Calculated properties

non-polar orthorhombic HfO2 (space group Pbcn) doped with 6.25 cat.% Tm and charge-balanced by oxygen vacancies on 1.56% of oxygen sites (0 GPa, Hf30Tm2O63 quasirandom supercell, single configuration) was studied in r2SCAN+rVV10 (remark: not checked against measurements), where its shortest edge of the pseudocubic cell equals 4.950 Å, its middle edge of the pseudocubic cell equals 5.202 Å and its longest edge of the pseudocubic cell equals 5.659 Å.

Within LAK on r2SCAN geometries, SnO2 (tetragonal, P42/mnm) with 4.17% Mn occupancy of the Sn site (1.1×10²¹ cm⁻³) (non-SOC calculation, ordered array of neutral impurities, host at its undoped r2SCAN lattice constants) (remark: not checked against measurements; one dopant per cell can't show mixed charge states) is found to have a number of free carriers per dopant in the host's bands of 0.00.

An O atom (bonded to 2 W at 2.14 to 2.15 Å and 2 Hf at 2.26 to 2.40 Å; 3.1 Å from the defect's centre; 1.5 Å into the amorphous HfO2 from the electrode's outer plane) at N on O's site (1.3 Å outside the electrode's outer plane) in a stack of W(110)/a-HfO2/W(110) MIM structure with 6.2 added oxygen atoms per nm² was studied in LAK ΔSCF on r2SCAN geometries (remark: atoms' shifts narrowly missed their lab check; one small model of the interface; the stack has a lower, rebuilt form), where its core-level O 1s binding-energy shift (relative to the same atom without the defect) equals 0.17 eV.

Within RPBE//rev-vdW-DF2, the dissociation of adsorbed Si2H6 into adsorbed SiH3SiH2 and H on the Br-covered, Si-terminated TaSi2(10-12) surface (7.9 Br nm⁻²) (lateral cell area: 1.53 nm²) (remark: not checked against measurements; the surface itself rearranges; it may split as it lands; an adsorbed state may be short-lived; the layer has a lower arrangement that the search missed; may include a further rebuilding of the surface) is found to have a reaction energy (each species adsorbed separately) of 1.35 eV.

Within a collision-limit estimate on CCSD(T)//PBE0-D3(BJ), the gas-phase reaction LaCp2Me → LaCp2 + Me (remark: not checked against measurements; a large T1 diagnostic) is found to have a log10 of an upper bound on the high-pressure rate constant in s⁻¹ (200 °C) of -11.7, a log10 of an upper bound on the high-pressure rate constant in s⁻¹ (300 °C) of -6.6 and a log10 of an upper bound on the high-pressure rate constant in s⁻¹ (400 °C) of -3.0.

an O vacancy near the interface of SiO2 on the polar faces of Al0.25Ga0.75N (3.0 Å into the amorphous SiO2 from interface 1, the metal face, (0001), of Al0.25Ga0.75N against SiO2, total charge 0, reaction: Si-Si + a free H atom → Si• + H-Si, or a bridge of H) was studied in LC-ωPBE + transition-state theory with a kT/h prefactor (remark: one path at one site in one model; not checked against measurements), where its log10 of the zero-point-corrected forward rate per second (at 125 °C) equals 9.8, its log10 of the zero-point-corrected forward rate per second (at 400 °C) equals 11.3, its log10 of the zero-point-corrected reverse rate per second (at 125 °C) equals 5.1 and its log10 of the zero-point-corrected reverse rate per second (at 400 °C) equals 8.5.

IrH(PF3)4* → Ir(PF3)4* + H* on Ir(111) already carrying 5.6 × 10¹⁴ NH/cm² (lateral cell area: 1.61 nm²) was studied in r2SCAN+rVV10//rev-vdW-DF2 (remark: the same calculation in rev-vdW-DF2 missed its lab check on clean surfaces' barriers; the layer has a lower arrangement that the search missed; the search may have missed a lower arrangement of the layer), where its activation barrier from the adsorbed reactant equals 0.60 eV and its energy of the transition state relative to the gas-phase reactant equals -0.43 eV.

Within CCSD(T)//ωB97X-D3(BJ), the gas-phase reaction between Pt(CH3)2(CO)2 and OH yielding Pt(CH2)(CH3)(CO)2 and H2O by abstraction (remark: the same calculation in ωB97M-V missed its lab check on transition metals' reaction enthalpies) is found to have a reaction enthalpy at 298 K of -87.8 kJ/mol.